Calculations on a Nb-on-Ta substitution (site 1 of 2) in Ta4InC2P [P-6m2] (substituted fraction x = 1/16) with PBEsol yield a density of states within about 0.4 eV of the Fermi level of 0.365 states/eV per atom.
With HSE03, we obtain for a neutral vacant gold site (Va$_\text{Au}$) (site 3 of 3) in tetragonal Au$_4$Ge$_3$MgSr$_2$ [P-4m2, #115] (supercell size: 30 atoms) a density of states within about 0.4 eV of the Fermi level of 0.373 states/eV per atom.